Calculated properties

formula  symmetry  system  functional  work function φ [eV]
(100) PdIn2 surface  I4/mcm  film 6.5 angstroms in thickness  BLYP  3.75